Computed values

formula, symmetry, system, method, result
Li3NbO4, Pnma, -, r2SCAN, bulk modulus 61 GPa
tetragonal Mg₂Rb₃ICl₆, I4/mmm, -, r²SCAN+rVV10, net moment 0.00 μB per atom
monoclinic Ti₂Hf₅Sc₂N₁₀, C2/m, -, r2SCAN, energy of formation -1.99 eV per atom
monoclinic Sr₂Na₃KTe₂I₄, C2/m, -, HSE06, computed least direct gap 3.60 eV
monoclinic Bi₂AgO₆, C2/m, neutral O vacancy (VO), r2SCAN, change of the net moment by a vacancy 0.08 μB
Rb2CuAs, Cmcm, -, r2SCAN, shear modulus 8 GPa; Young's modulus 21 GPa
rhombohedral GdTlSe₂, R3̄m, neutral Se vacancy (VSe), r2SCAN, change of the net moment by a vacancy 0.00 μB
Mg2Sn7As2Te8, R-3m, (0001) surface, r2SCAN, surface energy 0.08 J/m²